Simulation summary

| compound | system | functional | remark | result |
|---|---|---|---|---|
| amorphous Ga-Zn oxide (Ga:Zn = 1:1) | Zn atom (bonded to 4 O; to 5 O without the defect; 1.90 Å from the defect) at an O vacancy (charge 0; the missing O was bonded to 1 Ga and 2 Zn; nearest metals Zn at 1.4 Å, Ga at 1.7 Å, Zn at 1.9 Å, Ga at 3.1 Å and Ga at 3.4 Å) | r²SCAN | such values missed their lab check; a learned potential made the glass | quadrupole coupling C_Q of ⁶⁷Zn -10.8 MHz; field-gradient asymmetry η 0.66 |
| amorphous indium-zinc oxide (1:2 In:Zn) | Zn atom (bonded to 3 O and 1 H; to 4 O without the defect; 1.86 Å from the defect) at an O vacancy holding one H (charge +1; as H on metal; the missing O was bonded to 4 Zn; nearest metals Zn at 1.9 Å, Zn at 1.9 Å, Zn at 2.0 Å, Zn at 2.5 Å and Zn at 3.5 Å) | LAK on r2SCAN geometries | such values missed their lab check; a learned potential made the glass | quadrupole coupling C_Q of ⁶⁷Zn -21.1 MHz |
| amorphous indium-zinc oxide (1:5 In:Zn) | Zn atom (bonded to 4 O; 3.87 Å from the defect) at an O vacancy holding two H (charge 0; as two H on metals; the missing O was bonded to 4 Zn; nearest metals Zn at 1.9 Å, Zn at 1.9 Å, Zn at 2.3 Å, Zn at 2.4 Å and Zn at 3.1 Å) | HSE06 on r2SCAN geometries | such values missed their lab check; a learned potential made the glass | quadrupole coupling C_Q of ⁶⁷Zn 37.5 MHz |
| amorphous gallium-zinc oxide (1:2 Ga:Zn) | Zn atom (with a share of the trapped electrons; neighbours O at 1.89 and 1.99 Å; nearest metal Zn at 2.41 Å; 4.13 Å from the defect) at interstitial H (charge -1; as a hydroxyl; nearest metals Ga at 2.4 Å, Ga at 2.6 Å, Zn at 2.6 Å, Zn at 2.8 Å and Zn at 3.0 Å) | LAK on r2SCAN geometries | such values missed their lab check; a learned potential made the glass; metals trap two of the electrons, and in HSE06 such forms are almost never as stable as charge +1 | quadrupole coupling C_Q of ⁶⁷Zn 48.4 MHz; field-gradient asymmetry η 0.41 |
| amorphous phase of In-Ga-Zn-O with 2:1:3 cation stoichiometry | Zn atom (bonded to 3 O; to 4 O without the defect; 2.11 Å from the defect) at an O vacancy (charge 0; the missing O was bonded to 2 In and 2 Zn; nearest metals In at 1.3 Å, Zn at 2.1 Å, In at 2.4 Å, Zn at 3.1 Å and Zn at 3.1 Å) | HSE06 on r2SCAN geometries | such values missed their lab check; a learned potential made the glass | quadrupole coupling C_Q of ⁶⁷Zn 14.7 MHz |
| amorphous phase of In-Ga-Zn-O with 1:3:6 cation stoichiometry | Zn atom (bonded to 4 O at 1.90 to 2.05 Å), quenched structure 5, no defects | r2SCAN with semicore states | such values missed their lab check; a learned potential made the glass; the sign means little, as η is near 1 | quadrupole coupling C_Q of ⁶⁷Zn 18.2 MHz |
| amorphous phase of In-Ga-Zn-O with 3:1:1 cation stoichiometry | Zn atom (with a share of the trapped electrons; neighbours O at 2.00, 2.02 and 2.07 Å; nearest metal In at 2.60 Å; 4.19 Å from the defect) at interstitial H (charge -1; as a hydroxyl; nearest metals Zn at 2.4 Å, In at 2.6 Å, Ga at 2.6 Å, In at 2.7 Å and In at 2.9 Å) | HSE06 on r2SCAN geometries | such values missed their lab check; a learned potential made the glass; metals trap two of the electrons, and in HSE06 such forms are almost never as stable as charge +1; includes a lasting rearrangement of the glass; the sign means little, as η is near 1 | quadrupole coupling C_Q of ⁶⁷Zn -17.9 MHz; field-gradient asymmetry η 0.91 |
| amorphous In-Zn oxide (In:Zn = 2:1) | Zn atom (neighbours O at 1.90, 2.03 and 2.06 Å; H at 1.70 Å; nearest metal Zn at 2.83 Å; 1.7 Å from the defect) at two interstitial H from a split H2 (charge 0; as one H on metal and a hydroxyl; the metals nearest to either H are Zn at 1.7 Å, In at 2.1 Å, In at 2.6 Å, In at 2.8 Å and In at 2.9 Å) | r²SCAN | such values missed their lab check; a learned potential made the glass | quadrupole coupling C_Q of ⁶⁷Zn -21.9 MHz; field-gradient asymmetry η 0.30 |